DFT results

DFT-r2SCAN run on NbVFe in Imma, on the lattice of NbMnFe finished: mean nearest-neighbour distance = 2.494 Å, average V-site bond length (6 nearest neighbors) = 2.364 Å
DFT-PBEsol run on gallium aluminum arsenide Ga5AlAs6 in C222 finished: longitudinal wave speed c_L in a polycrystal = 5.017 km/s, S-wave velocity of the polycrystalline material = 2.908 km/s, Debye temperature from elastic constants = 339.4 K